Calculated properties

Task: estimate the DFT-LDA result for tetragonal Al<sub>3</sub>InN<sub>4</sub> (No. 139) (+2.4% uniaxial strain along [001]) (remark: doubtful).
Answer: harmonic mean of the directional hole effective masses 0.453 m0